At the LAK on r2SCAN geometries level, an O atom (bonded to 1 In and 3 Ga; 2.56 Å from the defect) at interstitial H (charge -1; as H on metal; nearest metals In at 1.8 Å, In at 1.8 Å, Ga at 2.7 Å, Ga at 3.1 Å and In at 3.2 Å) in amorphous InGaZnO4 (remark: such values missed their lab check; a learned potential made the glass; usually not the lowest form at this charge) shows a ¹⁷O quadrupolar coupling constant C_Q of 1.82 MHz.